Computed values

With rev-vdW-DF2, we obtain for the band of the O-H stretch of hydrogen-bonded OH bonded to Hf and Si (one mode per cell) at the reacting site before the step O-HfCl3* + MeOH → O-HfCl2(OMe)* + HCl (earlier: HfCl4 binds at O-H and loses Cl as HCl) on α-cristobalite SiO2(101) surface with 4.9 single silanol groups per nm² (1.6 nm² supercell) (remark: such values missed their lab check in r2SCAN+rVV10) a harmonic wavenumber of 3392 cm-1.